DFT results

## Cl atom elimination from InCl(NH2)2 upon gas-phase electron capture to leave the In(NH2)2⁻ anion
CCSD(T)//ωB97X-D3(BJ) results
remark: not checked against measurements
thermochemical onset at 0 K: 2.18 eV

## CO⁺ + Mn(CO)2 + 2e⁻ fragmentation channel of gas-phase Mn(CO)3 under electron impact
B2GP-PLYP-D3(BJ)//ωB97X-D3(BJ) results
remark: not checked against measurements; spin-contaminated
thermochemical onset at 0 K: 14.73 eV

## electron-induced heterolytic cleavage SF5Cl → SF5⁺ + Cl⁻ in the gas phase
ωB97M-V//ωB97X-D3(BJ) results
remark: not checked against measurements
thermochemical onset at 0 K: 8.52 eV

## gas-phase dissociative ionization e⁻ + WCp(CO)(NO) → WCp(CO) + NO⁺ + 2 e⁻
PBE0-D3(BJ)//ωB97X-D3(BJ) results
remark: not checked against measurements; a ground state's spin is unsure
thermochemical onset at 0 K: 13.51 eV